Simulation summary

According to HSE06 hybrid DFT, Rh2Cu (I4/mmm) has a mean atomic volume of 13.2 Å³ per atom. At the HSE06 hybrid DFT level, intermetallic IrNiCu (I4mm) (pressurized to 7.5 GPa) (remark: without LO-TO splitting) shows a highest Γ-point phonon frequency of 280 cm-1.